Calculated properties

We ran DFT (PBEsol) on Pb2Ge5Se5Te2 (Imm2) and found that its energy of formation is -0.23 eV/atom. We ran r2SCAN+SOC on Mg2Nb2O7(110) (#12) (5.2 Å film) and found that its electron affinity is 3.32 eV. We ran r2SCAN+D4+SOC on CsAcTe2 (#166) and found that its mean electron mass is 0.49 m_e. When K substituting for Cs (9-fold site) in Cs3HSe2O8 (C2/m) (1 in 6) is calculated with HSE06 hybrid DFT, the lattice constant a is 11.48 Å, the lattice constant b is 6.270 Å, the lattice constant c is 8.869 Å and the change in volume per atom is -2.119 %. When a neutral tantalum monovacancy (V(Ta)) in TiTa2Mo3 (#123) (24-atom cell, from the pure elements) is calculated with DFT (PBEsol), the defect formation energy is 4.53 eV. We ran PET-MAD-S 1.6 (machine-learned potential) on neutral platinum on the molybdenum site (Pt(Mo)) in MoPt7 (#139) (40-atom cell, Pt-rich) and found that its defect formation energy is -0.50 eV. When I substituting for Te (site 1 of 3) in HfTe3 (P21/m) (1 in 24) is calculated with r2SCAN+D3(BJ), the density of states within about 0.4 eV of the Fermi level is 0.273 states/eV per atom. We ran r2SCAN+SOC on Zr4Ta2C5 (#12) and found that its density of states within about 0.4 eV of the Fermi level is 0.276 states/eV per atom. We ran r2SCAN meta-GGA on Hf2ZrVN4(11-20) (#160) (4.7 Å film) and found that its work function is 3.25 eV. We ran r2SCAN meta-GGA on BaSr2Cu(11-20) (#166) (6.5 Å film) and found that its density of states within about 0.2 eV of the Fermi level is 1.410 states/eV per atom. We ran DFT (PBEsol) on YRhZn (#189) and found that its bulk modulus is 112 GPa. We ran DFT (PBEsol) on Ce substituting for La (9-fold site) in La3Al2O7 (I4/mmm) (1 in 12) (remark: doubtful) and found that its density of states within about 0.4 eV of the Fermi level is 0.291 states/eV per atom.